First-principles data

Crystal; Space group; Functional; Remark; Bulk modulus [GPa]
CCo2FeSc; P4/mmm; MACE-MPA-0 (machine-learned potential); -; 159
InPbPd; Ima2; MACE-MPA-0 (machine-learned potential); -; 63
ordered NiGa0.8Al0.2; P4/mmm; DFT (PBEsol); -; 176
CoMnS3; P21/m; DFT (PBEsol); -; 86
GaLa2Se4Y3; Cm; PET-OMAD-S (machine-learned potential); -; 71
FeGe4NiY2; Amm2; DFT (PBEsol); -; 112
IrAsTe; P21/c; DFT (PBEsol); -; 147
AsRhTi; F-43m; DFT (PBEsol); -; 173
ordered Cs0.5Rb0.5MnBr3; P-6m2; SOGGA; not the ground state; 15
L21 InPd2Ti; -; PET-OMat-S (machine-learned potential); -; 138
Ag3CuS8Sn2Zn2; P1; DFT (PBEsol); -; 65
Zn4SeTe3; Cm; Stillinger-Weber (force field); -; 65
Mo11Ti; Cmmm; EAM (force field); -; 244
ordered OsSi0.5Ge0.5; P2_1; SevenNet-0 (machine-learned potential); -; 207
N2WY; Pnma; MACE-MPA-0 (machine-learned potential); -; 223
CsRbAu2O2; Immm; DFT (PBEsol); -; 27
GaSe2Y; R-3m; DFT (PBEsol); -; 43
BaPd2GeAs; I4/mmm; DFT (PBEsol); -; 92
Ni2As; Fm-3m; MACE-MPA-0 (machine-learned potential); -; 153
Al3Ba5Ga2Sn; P-6m2; hybrid DFT (HSE06); -; 33
GaLaSe2; Pmc2_1; PET-OMat-S (machine-learned potential); -; 56
As2B3Ga2N3; Cm; PET-OMat-S (machine-learned potential); -; 157
Al4IrNi2Ru; R-3m; MACE-MPA-0 (machine-learned potential); -; 198
Ga2HfY2; P4/mbm; DFT (PBEsol); -; 84